DFT results

According to PET-OMat-S (machine-learned potential), orthorhombic Ti2MnFePt4 in Cmmm has a formation enthalpy of -0.70 eV per atom.

At the SCAN level, hexagonal zirconium monogermanide in P63/mmc shows a formation enthalpy of -0.67 eV per atom.

According to TASK, hexagonal KBC in P63/mmc has an electron effective mass of 0.34 m_e.

At the DFT-PBEsol level, hexagonal Mg2LaHgP3 in P63/mmc (+2.4% uniaxial strain along [11-20], other dimensions held) (remark: doubtful: differences from other cells or methods may come from unequal k-meshes, smearings or other settings; without LO-TO splitting) shows a top zone-centre optical mode of 384 1/cm.